First-principles data

AlAs (F-43m), Ca on Al's site at the antiphase boundary on (110), after sliding sideways from the ideal structure, charge -1 by r2SCAN (remark: not checked against measurements; the reference site may not be converged) → ΔE$_{seg}$ (site adjacent to the fault plane, nearest position, negative = segregation favored) 0.187 eV, segregation energy at the lowest-energy site near the fault (negative = bound) -0.250 eV